We ran DFT-PBEsol on Fe(001) surface (space group Fm$\bar{3}$m) (8.5 Å film) (remark: doubtful) and found that its mean nearest-neighbor separation is 2.406 Å, its vertical distance between the film's topmost and bottommost nuclei is 7.343 Å and its shortest interatomic distance is 2.406 Å.
We ran DFT-PBEsol on ordered Hf$_{0.5}$Zr$_{0.5}$O$_{2}$(001) surface (space group P2$_{1}$) (10.5 Å film) and found that its mean nearest-neighbor separation is 2.020 Å, its vertical distance between the film's topmost and bottommost nuclei is 9.560 Å and its shortest interatomic distance is 1.929 Å.
We ran DFT-PBEsol on CoFe$_{2}$(100) surface (space group Fmmm) (5.6 Å film) and found that its mean nearest-neighbor separation is 2.326 Å, its vertical distance between the film's topmost and bottommost nuclei is 4.116 Å and its shortest interatomic distance is 2.312 Å.
When AlAsInP(11$\bar{2}$0) surface (space group R3m) (8.2 Å film) is calculated with DFT-PBEsol, the mean nearest-neighbor separation is 2.415 Å, the vertical distance between the film's topmost and bottommost nuclei is 6.717 Å and the shortest interatomic distance is 2.328 Å.
When the (001) surface of HfMoSi (space group Pnma) (8.1 Å film) is calculated with DFT-PBEsol, the mean nearest-neighbor separation is 2.561 Å, the vertical distance between the film's topmost and bottommost nuclei is 6.450 Å and the shortest interatomic distance is 2.479 Å.
When N$_{2}$TiV(110) surface (space group P4/mmm) (8.3 Å film) is calculated with DFT-PBEsol, the mean nearest-neighbor separation is 2.014 Å, the vertical distance between the film's topmost and bottommost nuclei is 6.470 Å and the shortest interatomic distance is 1.939 Å.
When the (010) surface of Cd3ZnS2Se2 (space group Cm) (8.3 Å film) is calculated with DFT-PBEsol, the mean nearest-neighbor separation is 2.418 Å, the vertical distance between the film's topmost and bottommost nuclei is 6.702 Å and the shortest interatomic distance is 2.248 Å.
We ran DFT-PBEsol on Mg$_{3}$P$_{2}$(10$\bar{1}$1) surface (space group P$\bar{3}$m1) (12.5 Å film) and found that its mean nearest-neighbor separation is 2.511 Å, its vertical distance between the film's topmost and bottommost nuclei is 12.17 Å and its shortest interatomic distance is 2.386 Å.
When ordered Ga$_{0.75}$Al$_{0.25}$As(010) surface (space group Cm) (10.2 Å film) is calculated with DFT-PBE, the mean nearest-neighbor separation is 2.477 Å, the vertical distance between the film's topmost and bottommost nuclei is 8.635 Å and the shortest interatomic distance is 2.446 Å.
When Sb$_{2}$Sn$_{2}$Ti$_{3}$(001) surface (space group C2/m) (5.4 Å film) is calculated with DFT-PBEsol, the mean nearest-neighbor separation is 2.741 Å, the vertical distance between the film's topmost and bottommost nuclei is 3.584 Å and the shortest interatomic distance is 2.731 Å.
When PtSi$_{2}$Zr(100) surface (space group Pmn2$_{1}$) (8.1 Å film) is calculated with DFT-PBEsol, the mean nearest-neighbor separation is 2.526 Å, the vertical distance between the film's topmost and bottommost nuclei is 6.266 Å and the shortest interatomic distance is 2.452 Å.
When wurtzite CdTe(10$\bar{1}$0) surface (11.9 Å film) is calculated with DFT-PBEsol, the mean nearest-neighbor separation is 2.772 Å, the vertical distance between the film's topmost and bottommost nuclei is 9.823 Å and the shortest interatomic distance is 2.707 Å.
We ran DFT-PBEsol on ordered Zr$_{0.5}$Ti$_{0.5}$O$_{2}$(100) surface (space group C2/m) (6.1 Å film) and found that its mean nearest-neighbor separation is 1.895 Å, its vertical distance between the film's topmost and bottommost nuclei is 4.369 Å and its shortest interatomic distance is 1.775 Å.
We ran DFT-PBEsol on the (0001) surface of hcp Ag (space group P63/mmc) (18.8 Å film) and found that its mean nearest-neighbor separation is 2.849 Å, its vertical distance between the film's topmost and bottommost nuclei is 16.53 Å and its shortest interatomic distance is 2.849 Å.
When ordered Cd$_{0.5}$Zn$_{0.5}$S(11$\bar{2}$0) surface (space group R3m) (5.9 Å film) is calculated with DFT-PBEsol, the mean nearest-neighbor separation is 2.345 Å, the vertical distance between the film's topmost and bottommost nuclei is 4.496 Å and the shortest interatomic distance is 2.240 Å.
We ran DFT-PBEsol on a freestanding sheet of Ge$_{4}$H (with F for the outermost H) and found that its mean nearest-neighbor separation is 2.175 Å, its geometric thickness (center to center of the outermost atoms) is 14.06 Å and its substituent–host NN distance in the slab is 1.759 Å.